At the DFT (LDA) level, TiO$_2$:Al,F (rutile, 1 Al_Ti + 1 F_O in 8 f.u.) (lowest-energy config. found, (110) film strained to match SnO$_2$, s.g. P1, ideal rutile axes a ≤ b) (remark: not checked against measurements; the cell is polar, so this may be a frozen ferroelectric's response; undoped rutile TiO2 comes out much too soft; includes local shifts around the defects) shows an ionic dipole moment per unit volume from formal charges of 21.2 μC cm⁻².
At the harmonic transition-state theory on r²SCAN+rVV10//rev-vdW-DF2 level, Mo(CH$_2$CHCH$_2$)(a) → Mo(a) + CH$_2$CHCH$_2$(a) on the (321) face of molybdenum (remark: the same calculation in rev-vdW-DF2 missed its lab check on barriers; the barrier may be too low, as DFT didn't follow the whole path) shows a log10 of the forward rate coefficient in s⁻¹ at 200 °C of 6.5, a log10 of the forward rate coefficient in s⁻¹ at 300 °C of 7.7, a log10 of the forward rate coefficient in s⁻¹ at 400 °C of 8.5 and a log10 of the reverse reaction rate per site in s⁻¹ at unit coverages and 300 °C of 7.4.
According to DFT-r2SCAN, an O atom (neighbours Ga at 1.97 Å (which has 5 O), Zn at 1.97 Å (4 O), In at 2.07 Å (4 O), In at 2.56 Å (4 O); 2.75 Å from the defect) at an O vacancy (charge +1; the missing O was bonded to 3 In and 1 Zn; nearest metals Zn at 1.9 Å, In at 2.0 Å, In at 2.4 Å, In at 2.7 Å and Zn at 3.5 Å) in amorphous oxide with a metal composition of In:Ga:Zn = 2:1:1 (remark: not checked against measurements; a learned potential made the glass; this form is never the stable one in HSE06) has an isotropic hyperfine interaction constant of the ¹⁷O nucleus of -45.5 MHz, a ¹⁷O hyperfine coupling A$_{xx}$ (smallest-magnitude principal value) of -31.9 MHz, a ¹⁷O hyperfine coupling A$_{yy}$ (intermediate-magnitude principal value) of -32.4 MHz and a largest-magnitude principal component of the oxygen-17 hyperfine interaction of -72.2 MHz.
According to B3LYP-D4/C-PCM with no outer waters, aqueous [MnF2(H2O)4]⁺ (octahedral, quintet) has a manganese–fluorine bond length of 1.792 Å, a distance from Mn to the nearest coordinated water oxygen of 2.126 Å and a d$_{max}$(Mn–OH2) of 2.133 Å.